AuCuZn2 intermetallic (Pmmn), (1 0 0) surface, thickness t = 6.6 Å / PET-OMAD-S (machine-learned potential) / surface energy 1.01 J/m²
cesium thallium arsenide (Cs2TlAs) (Amm2), (0 1 0) surface, thickness t = 11.2 Å / HSE06 hybrid DFT / surface energy 0.22 J/m²
ordered AgCl0.5Br0.5 (0 1 0) surface (Fmm2), thickness t = 5.9 Å / HSE06 hybrid DFT / surface energy 0.11 J/m²
H2V2O5 (1 0 0) surface (C2/m), thickness t = 17.9 Å / r2SCAN+D3(BJ) / surface energy 0.70 J/m²
MnPt5 intermetallic (Cmmm), (1 0 0) surface, thickness t = 7.7 Å / HSE06 hybrid DFT (remark: doubtful: it includes the strain energy of another functional's geometry) / surface energy 2.08 J/m²
Pt3Cu4 intermetallic (I4/mmm), (1 0 1) surface, thickness t = 8.2 Å / HSEsol (remark: doubtful: it includes the strain energy of another functional's geometry) / surface energy 2.08 J/m²
MoPd4 (R-3m), (10-11) surface, 9.5 Å film / r2SCAN+D3(BJ)-ATM / surface energy 2.20 J/m²
LaAgZn2 (Fm-3m), (110) surface, 4.8 Å film / SevenNet-l3i5 (machine-learned potential) / surface energy 0.44 J/m²
LaPdAuSn2 intermetallic (P4/nmm), (1 0 0) surface, thickness t = 4.6 Å / HSE12 (remark: doubtful: it includes the strain energy of another functional's geometry) / surface energy 0.97 J/m²
In3Ga2PSb4 (1 0 0) surface (Imm2), thickness t = 8.8 Å / PET-OMAD-S (machine-learned potential) / surface energy 0.43 J/m²
Ir2In5 (C2/c), (001) surface, 3.8 Å film / DFT-LDA (remark: doubtful: it includes the strain energy of another functional's geometry) / surface energy 1.29 J/m²
PbCdSnTe3 (Imm2), (100) surface, 8.8 Å film / PET-OMat-S (machine-learned potential) / surface energy 0.19 J/m²
Ta3B2 (P4/mbm), (101) surface, 5.8 Å film / r2SCAN meta-GGA / surface energy 3.82 J/m²
InGa3N2Sb2 (R3m), (11-20) surface, 9.5 Å film / r2SCAN meta-GGA / surface energy -0.08 J/m²
RbAgInCl6 (C2), (100) surface, 13.8 Å film / r2SCAN+D3(BJ)-ATM / surface energy 0.19 J/m²
Ru3RhCo3 intermetallic (R3m), (11-20) surface, thickness t = 5.2 Å / vdW-DF2 (remark: doubtful: it includes the strain energy of another functional's geometry) / surface energy 1.96 J/m²